Crystal; Symmetry; Case; Theory; Remark; Defect formation energy [eV]
WMoSeSTe2; P3m1; neutral Mo vacancy (next to 3 Se and 3 Te), 36-atom cell, from the pure elements; PBE; doubtful: it includes the strain energy of another functional's geometry; 3.64
GeBiSbS4; No. 160; Cu(i)⁰ center, 28-atom cell, chemical potentials of the pure elements; PET-OMAD-S (machine-learned potential); doubtful: it includes the strain energy of another functional's geometry; -0.17
TaNbO5; C2/m; neutral Nb-on-Ta antisite, 28-atom cell, from the pure elements; PBE; -; 0.58
Ge3Si3N8; No. 5; V(N)⁰ center (site 1 of 4), 28-atom cell, chemical potentials of the pure elements; PBEsol+D3(BJ); doubtful: it includes the strain energy of another functional's geometry; 3.45
WMoSe4; No. 187; V(Mo)⁰ center, 24-atom cell, chemical potentials of the pure elements; PBE; doubtful: it includes the strain energy of another functional's geometry; 4.94
NiAl3 (nickel trialuminide); No. 65; V(Al)⁰ center (next to 8 Al and 4 Ni), nickel-rich, 48 atoms/cell; PET-OMat-S (machine-learned potential); -; 0.33
Y2TaNbO8; No. 5; V(Y)⁰ center (site 2 of 2), 24-atom cell, chemical potentials of the pure elements; MACE-MPA-0+D3(BJ) (machine-learned potential); -; 13.33
LiRh; No. 187; Li(i)⁰ center, lithium-rich, 36 atoms/cell; PBEsol; -; 1.18